DFT results

Formula; Symmetry; Theory; a [Å]; Unit-cell parameter c [Å]
PdCs2Se8; I41/acd, tetragonal; HSEsol; 14.932; 12.938